Crystal	Symmetry	System	Theory	Remark	Result
NiSc₂S₄	C2/m	-	HSE12	not the ground state	largest local spin magnetic moment μ_spin 1.616 μ_B
CaTiF₅	C2/c	-	HSE06	-	largest local spin magnetic moment μ_spin 0.763 μ_B
Mg₂MnI₆	C2/m	on the lattice of Mg2CaI6	rVV10	-	largest local spin magnetic moment μ_spin 4.551 μ_B
MnFeSi₈	Cmmm	-	BEEF-vdW	doubtful	largest local spin magnetic moment μ_spin 0.525 μ_B
Sc₂V₂O₇	C2/m	-	PBEsol+SOC	-	largest local spin magnetic moment μ_spin 0.959 μ_B; largest magnitude of the atomic orbital moment μL 0.022 μ_B
FeAuF₆	R3̄	-	HSE06	-	largest local spin magnetic moment μ_spin 4.190 μ_B
MgCo₃Mn₆O₁₆	P3m1	-	r2SCAN0	not the ground state	largest local spin magnetic moment μ_spin 2.804 μ_B
CuAgCoBr₄	I4̄	+3% uniaxial strain along [110], other dimensions held	r²SCAN	-	largest local spin magnetic moment μ_spin 2.506 μ_B; strain energy per atom 2.005 meV per atom; tension-positive uniaxial stress 0.762 GPa
Cs₃CuF₆	P1̄	at 2 GPa	HSE06	-	largest local spin magnetic moment μ_spin 1.300 μ_B
VInF₃	Pm3̄m	-3% biaxial strain in the (111) plane	LDA (VWN)	-	largest local spin magnetic moment μ_spin 2.321 μ_B
MnAgZnIn	P4mm	-	r2SCAN+SOC	-	largest local spin magnetic moment μ_spin 3.723 μ_B; largest magnitude of the atomic orbital moment μL 0.006 μ_B
MnFe₂Al₃	P4/mmm	-	HSE06	doubtful: the run may have ended in a false, metastable or unconverged electronic or spin state	largest local spin magnetic moment μ_spin 4.198 μ_B